According to transition-state theory on PBEsol with r²SCAN+rVV10's prefactor, a single Zr adatom on W(100) (remark: the same calculation in r2SCAN+rVV10 missed its lab check on barriers) has a rate constant k_hop(25 °C) per path, second easiest direction of 3.1e-09 s⁻¹, a rate constant k_hop(100 °C) per path, second easiest direction of 5.2e-05 s⁻¹, a rate constant k_hop(250 °C) per path, second easiest direction of 3.3 s⁻¹ and a rate constant k_hop(400 °C) per path, second easiest direction of 1600 s⁻¹.